- bcc Fe, point defect Cu(Fe), 1/32 substitution: PBE lattice constant a 2.836 angstrom, average distance from the dopant site to its 8 nearest neighbors 2.475 angstrom, ΔV/V (per-atom volumes) 0.585 %
- Sr3In6PbAs5 [P31m], close pair: r2SCAN lattice constant a 7.430 angstrom, lattice parameter c 18.60 angstrom, minimum Pb–Pb separation 4.290 angstrom
- Ga₅AlN₆ [#8], point defect In(Ga) (site 2 of 5), 1/20 substitution: PBE lattice constant a 16.72 angstrom, unit cell dimension b 3.218 angstrom, lattice parameter c 5.232 angstrom, average distance from the dopant site to its 4 nearest neighbors 2.124 angstrom, ΔV/V (per-atom volumes) 1.387 %
- ordered Si₀.₇₅Ge₀.₂₅O₂ [#65], point defect Ga(Si) (site 2 of 2), 1/6 substitution: r2SCAN lattice constant a 6.028 angstrom, unit cell dimension b 6.120 angstrom, lattice parameter c 5.512 angstrom, average distance from the dopant site to its 6 nearest neighbors 1.921 angstrom, ΔV/V (per-atom volumes) 3.725 %
- 4H-SiC, point defect In(Si) (site 2 of 2), 1/16 substitution: PBE lattice constant a 3.119 angstrom, lattice parameter c 10.28 angstrom, average distance from the dopant site to its 4 nearest neighbors 2.132 angstrom, ΔV/V (per-atom volumes) 3.181 %
- AlB₃P₂As₂ [#160], point defect Se(As) (3-fold site), 1/8 substitution: LDA lattice constant a 3.408 angstrom, lattice parameter c 34.27 angstrom, average distance from the dopant site to its 3 nearest neighbors 2.158 angstrom, ΔV/V (per-atom volumes) 0.284 %
- ZrMoTe₈ [#89]: PBEsol lattice constant a 6.446 angstrom, lattice parameter c 6.859 angstrom, theoretical density 7.038 g/cm3, average nearest-neighbor distance ⟨dNN⟩ 2.833 angstrom, separation of the closest pair of atoms 2.821 angstrom
- L12 Pt₃Pb: PBEsol lattice constant a 4.067 angstrom; vs lab value: a = 4.05 Å (AuCu3 I type (L1_2))
- Li2PtF6 [P42/mnm]: PBEsol lattice constant a 4.636 angstrom, lattice parameter c 9.166 angstrom, theoretical density 5.444 g/cm3, average nearest-neighbor distance ⟨dNN⟩ 1.962 angstrom, separation of the closest pair of atoms 1.949 angstrom; vs lab value: a = 4.65, c = 9.14 Å (trirutile); Li2PtF6 (Na2SnF6 type, P21/c): density 5.33 g/cm³ (direct density measurement)
- YAl₂N₃ [#164]: PBE lattice constant a 3.110 angstrom, lattice parameter c 7.559 angstrom, theoretical density 4.849 g/cm3, average nearest-neighbor distance ⟨dNN⟩ 2.157 angstrom, separation of the closest pair of atoms 2.117 angstrom
- Zr₃N₂ [#12]: r2SCAN lattice constant a 5.654 angstrom, unit cell dimension b 3.265 angstrom, lattice parameter c 8.113 angstrom, theoretical density 6.878 g/cm3, average nearest-neighbor distance ⟨dNN⟩ 2.296 angstrom, average distance from Zr to its 3 nearest neighbors 2.301 angstrom
- ordered Ga₀.₅Al₀.₅As [#10], point defect Ge(As) (next to 1 Al, 1 As and 2 Ga), 1/16 substitution: r2SCAN lattice constant a 6.966 angstrom, unit cell dimension b 4.026 angstrom, lattice parameter c 7.099 angstrom, average distance from the dopant site to its 4 nearest neighbors 2.455 angstrom, ΔV/V (per-atom volumes) 0.018 %
- Pb₃SnSeTe₃ [#123], point defect Bi(Pb) (next to 1 Se and 5 Te), 1/12 substitution: PBE lattice constant a 4.563 angstrom, lattice parameter c 12.84 angstrom, average distance from the dopant site to its 6 nearest neighbors 3.169 angstrom, ΔV/V (per-atom volumes) 0.130 %
- ordered PbZr₀.₅Ti₀.₅O₃ [#38]: PBE lattice constant a 4.013 angstrom, unit cell dimension b 8.007 angstrom, lattice parameter c 8.934 angstrom
- Au₃CuNi₂Sn₂ [#38], point defect Zn(Cu), 1/4 substitution: PBEsol lattice constant a 4.106 angstrom, unit cell dimension b 5.699 angstrom, lattice parameter c 11.19 angstrom, average distance from the dopant site to its 10 nearest neighbors 2.670 angstrom, ΔV/V (per-atom volumes) 0.686 %
- Ga₆P₅As [#5]: PBE lattice constant a 12.39 angstrom, unit cell dimension b 5.539 angstrom, lattice parameter c 7.845 angstrom, theoretical density 4.213 g/cm3, average nearest-neighbor distance ⟨dNN⟩ 2.390 angstrom, cell angle beta (conventional cell) 108.4 deg
- VTaO₄ [#65]: PBE lattice constant a 6.618 angstrom, unit cell dimension b 6.743 angstrom, lattice parameter c 3.035 angstrom, theoretical density 7.255 g/cm3, average nearest-neighbor distance ⟨dNN⟩ 2.003 angstrom, average distance from Ta to its 6 nearest neighbors 2.006 angstrom
- VWCN [#160]: PBEsol lattice constant a 3.011 angstrom, lattice parameter c 14.71 angstrom, theoretical density 11.25 g/cm3, average nearest-neighbor distance ⟨dNN⟩ 2.057 angstrom, separation of the closest pair of atoms 1.968 angstrom
- CoNi₂Al₃ [#11]: PBEsol lattice constant a 4.935 angstrom, unit cell dimension b 4.019 angstrom, lattice parameter c 7.009 angstrom, theoretical density 6.146 g/cm3, average nearest-neighbor distance ⟨dNN⟩ 2.453 angstrom, cell angle beta (conventional cell) 90.37 deg
- wurtzite MgO, point defect Ga(Mg), 1/18 substitution: PBEsol lattice constant a 3.297 angstrom, lattice parameter c 5.088 angstrom, average distance from the dopant site to its 4 nearest neighbors 1.913 angstrom, ΔV/V (per-atom volumes) 1.190 %
- ordered Ge₀.₅Si₀.₅O₂ [#4]: PBE lattice constant a 5.064 angstrom, unit cell dimension b 5.101 angstrom, lattice parameter c 7.136 angstrom, theoretical density 2.968 g/cm3, average nearest-neighbor distance ⟨dNN⟩ 1.685 angstrom, cell angle beta (conventional cell) 90.27 deg
- RuSe2 [Pa-3], Ta substituting for Ru, 1 in 8: r2SCAN lattice constant a 6.026 angstrom, average distance from the dopant site to its 6 nearest neighbors 2.591 angstrom, ΔV/V (per-atom volumes) 2.818 %
- W2MoGe2Si4 [Imm2]: PBE lattice constant a 3.264 angstrom, unit cell dimension b 9.799 angstrom, lattice parameter c 8.005 angstrom
- TiNbC₂ [#166], point defect N(C), 1/14 substitution: PBE lattice constant a 3.119 angstrom, lattice parameter c 15.26 angstrom, average distance from the dopant site to its 6 nearest neighbors 2.217 angstrom, ΔV/V (per-atom volumes) -0.330 %